DFT results

| formula | symmetry | case | method | calculated bandgap [eV] |
|---|---|---|---|---|
| orthorhombic TlO4Br(001) surface | Pnma | film 11.4 angstroms in thickness | GGA-PBEsol | 2.9 |
| tetragonal HfZrTi6Mn4 | I4/mmm | - | HISS | 0.0 |
| rhombohedral NaCd4As3(11-20) surface | R-3m | film 6.7 angstroms in thickness | GGA-PBEsol | 0.0 |
| tetragonal CaRuAsF | P4/nmm | - | vdW-DF3-opt1 | 0.0 |
| cubic Mg2RuH6(111) surface | Fm-3m | film 3.8 angstroms in thickness | SCAN | 3.9 |
| LiMoOsAl | F-43m | (110) surface, 4.3 Å film | r²SCAN | 0.0 |
| cubic CuPtSb | F-43m | - | AM05 | 0.0 |
| orthorhombic ScTa2Ru(100) surface | Immm | film 9.5 angstroms in thickness | DFT-LDA | 0.0 |